First-principles data

Task: estimate the optB88-vdW result for La3TeS2 (P-3m1, no. 164).
Answer: average DOS within approximately ±0.2 eV of the Fermi level 0.612 states/eV per atom

Q: What does DFT-PBEsol give for W3Ta2Ti (P-3m1, no. 164)?
A: The average DOS within approximately ±0.2 eV of the Fermi level is 1.042 states/eV per atom, the arithmetic mean of the Voigt and Reuss shear moduli is 76.69 GPa, the VRH-averaged elastic modulus E is 208.2 GPa, the C11 is 342.0 GPa, the C12 is 186.9 GPa and the C13 is 197.6 GPa.

Task: estimate the rVV10 result for NiIrBa2 (R3m, no. 160).
Answer: average DOS within approximately ±0.2 eV of the Fermi level 0.951 states/eV per atom, average Fermi velocity 2.098 10⁵ m/s, spin polarization ratio near the Fermi energy -7.75 % and largest single-site spin moment (m_max) 0.051 Bohr magnetons

Task: estimate the DFT (LDA) result for InAuTe4 (C2/m, no. 12) (+3% (001) biaxial strain, out-of-plane dimension fixed).
Answer: average DOS within approximately ±0.2 eV of the Fermi level 0.541 states/eV per atom